[rev-vdW-DF2] hydroxylated m-HfO2(-111) surface (OH coverage: 2.3 nm⁻² terminal, 2.3 nm⁻² bridging), band of the bend of OH bonded to two Hf (the 3rd highest in wavenumber of 4 such; one mode per cell) at the reacting site after the step O-H* + O-Hf(OH)3* → (O)2Hf(OH)2* + H2O (earlier: HfCl4 binds at O-H and loses Cl as HCl, then H2O replaces the grafted group's Cl with OH, releasing HCl (three times)), 1.3 nm² supercell (remark: such values missed their lab check in r2SCAN+rVV10; the product may have lower forms): harmonic wavenumber = 769 cm-1
[r²SCAN] hexagonal gallium nitride, B–Mn defect pair (BGa–MnGa), charge 0, C1 symmetry, local vibrational mode: the highest of 9 (remark: may lie within the host's longitudinal optical band): harmonic wavenumber = 777 cm-1, harmonic wavenumber (¹⁰B in place of ¹¹B at the defect's B) = 796 cm-1